Simulation summary

| Formula | Space group | Case | measured | Method | Calculated lowest direct bandgap [eV] |
|---|---|---|---|---|---|
| bismuthinite (Bi2S3) | Pnma | -0.8% uniaxial strain along [001] | Bi2S3 (Pnma): smallest direct gap = 1.7 eV (electrodeposited film) | rVV10 | 1.248 |
| ordered Zn0.25Cd0.75Se0.5Te0.5 | Amm2 | - | - | MS0 | 0.796 |
| pyrochlore Lu2Ti2O7 | Fd-3m | -0.5% uniaxial strain along [001] | - | r²SCAN+rVV10+SOC | 3.058 |
| Ag6SrF8 | R-3 | -3% uniaxial strain along [1-100] | - | DFT (PBEsol) | 0.762 |